Simulation summary

A neutral Al vacancy in YCu3Al2 (P6/mmm) (54-atom cell) was studied in r2SCAN, where its mean radial displacement of the defect's first coordination shell (positive outward) equals -0.039 Å and its max. displacement of host atoms equals 0.270 Å. Within r2SCAN, the neutral calcium vacancy (VCa) in cubic Ca6GeO8 (Fm-3m, no. 225) (30-atom cell) is found to have a mean radial displacement of the defect's first coordination shell (positive outward) of 0.123 Å and a max. displacement of host atoms of 0.149 Å.